Calculated properties

Within r2SCAN meta-GGA, Zr6ZnIn in Pm-3, No. 200 is found to have a Zr-site Vzz of 11.0 ×10²¹ V/m², a Zr quadrupolar asymmetry parameter ηQ of 0.04, a Zr quadrupolar coupling constant CQ (absolute value) of 46.8 MHz, a highest nuclear quadrupole resonance frequency of zirconium of 14.0 MHz, a Zn-site Vzz of 0.00 ×10²¹ V/m² and an In-site Vzz of 0.00 ×10²¹ V/m².
Within r2SCAN meta-GGA, BaAlNpO6 in P312, No. 149 is found to have a Ba-site Vzz of -11.8 ×10²¹ V/m², a Ba quadrupolar asymmetry parameter ηQ of 0.00, a Ba quadrupolar coupling constant CQ (absolute value) of 67.5 MHz, a highest nuclear quadrupole resonance frequency of barium of 33.7 MHz, an Al-site Vzz of -0.41 ×10²¹ V/m² and an Al quadrupolar asymmetry parameter ηQ of 0.00.